Calculated properties

DFT-HSE06 run on (001) NaCl-type strontium sulfide surface, 14.9 Å thick film finished: calculated smallest direct gap = 3.500 eV [experimental value: bulk SrS (NaCl structure, Fm-3m): smallest direct gap 4.83 eV (2 K, at X)]
vdW-DF-C09 run on Pd3AgSe6 [R3], neutral Se-on-Pd antisite (site 2 of 3), 40-atom cell finished: density of states within about 0.4 eV of the Fermi level = 0.494 states/eV per atom
DFT-PBEsol run on Ba5Mg4Ga, (110) film, about 9 Å thick ({110} on the underlying cubic axes), with Al for the outermost Ga finished: work function = 2.6 eV
r²SCAN+SOC run on HfTa2Nb3N6 [P-6m2], neutral C interstitial, 48-atom cell, from the pure elements (remark: doubtful: it includes the strain energy of another functional's geometry) finished: defect formation energy = 5.1 eV